{"compound": "bare TiN(100) slab", "system": "reaction [C2H4S2]H* + MoO2Cl2 → [C2H4S2]MoO2Cl* + HCl at a full inhibitor layer of 1,2-ethanedithiol (bound by ethanedithiol → C2H5S2* + ½ H2; 3.4 per nm²), 1.78 nm² supercell", "method": "r²SCAN+rVV10", "remark": "an unconfirmed saddle; the reference layer relaxed to a lower form", "Bader net atomic charge of the reacting S at the saddle point [e]": -0.50, "Bader net atomic charge of the reacting H at the saddle point [e]": 0.35, "Bader net atomic charge of the reacting Mo at the saddle point [e]": 2.20, "Bader net atomic charge of the reacting Cl at the saddle point [e]": -0.48}